Calculated properties

According to r²SCAN, orthorhombic Fe₃B₄ [Immm] has an elastic shear modulus of 163 GPa and a tensile modulus of 405 GPa.
Measurements on SnSO4 (Pnma) find a density of 4.15 g/cm³. At the r2SCAN+rVV10 level, orthorhombic stannous sulfate [Pnma] shows a density ρ of 4.30 g/cm³, an energy relative to competing phases of 54 meV atom⁻¹ and an atomisation energy per atom of 4.51 eV atom⁻¹.